Simulation summary

Q: What does SevenNet-l3i5 (machine-learned potential) give for Ni5CuSn6 in P-3m1?
A: The heat of formation is -0.21 eV per atom.

Task: estimate the AM05 result for ZnBi2Te4 in R-3m (remark: doubtful: it includes the strain energy of another functional's geometry).
Answer: heat of formation -0.19 eV per atom

Task: estimate the DFT-PBE result for ordered In0.5Ga0.5As0.5P0.5 in Cm.
Answer: heat of formation -0.28 eV per atom

Q: What does PET-OMAD-S (machine-learned potential) give for Ge2InSbTe5 in R3m (remark: doubtful: it includes the strain energy of another functional's geometry)?
A: The heat of formation is -0.14 eV per atom.

Task: estimate the PET-OMat-S (machine-learned potential) result for NiAgAl2 in R3m.
Answer: heat of formation -0.08 eV per atom

Q: What does DFT-PBE give for InMnO3 in Pnma (remark: doubtful: it includes the strain energy of another functional's geometry)?
A: The heat of formation is -1.56 eV per atom.

Q: What does SevenNet-l3i5 (machine-learned potential) give for ordered Hg0.5Zn0.5S0.75Se0.25 in P3m1?
A: The heat of formation is -0.42 eV per atom.

Task: estimate the SCAN result for KMo2O4 in Fd-3m (remark: not the ground state; doubtful: it includes the strain energy of another functional's geometry).
Answer: heat of formation -1.77 eV per atom

Task: estimate the DFT-PBE result for Cd3In2GeO8 in Cm.
Answer: heat of formation -1.20 eV per atom

Task: estimate the SevenNet-l3i5 (machine-learned potential) result for LaLuY2O6 in P3m1.
Answer: heat of formation -3.47 eV per atom

Task: estimate the MACE-MPA-0 (machine-learned potential) result for NbGe2 in Pnma.
Answer: heat of formation -0.29 eV per atom
In the lab, NbGe2 (P6222) shows a formation enthalpy of -20.8 kcal/mol (298 K).

Q: What does DFT (LDA) give for TiSnS2Se2 in P3m1 (remark: doubtful: it includes the strain energy of another functional's geometry)?
A: The heat of formation is -0.86 eV per atom.

Q: What does PBE+D3(BJ) give for NbMoSe2S2 in P3m1?
A: The heat of formation is -0.92 eV per atom.

Q: What does SevenNet-l3i5 (machine-learned potential) give for ordered Mg0.5Zn0.5O in C2?
A: The heat of formation is -2.02 eV per atom.

Task: estimate the PET-OMat-S (machine-learned potential) result for ordered Nb0.25Ta0.75Si in Pmmm.
Answer: heat of formation -0.24 eV per atom

Task: estimate the DFT-PBE result for Cu2SnMoS6 in R3.
Answer: heat of formation -0.28 eV per atom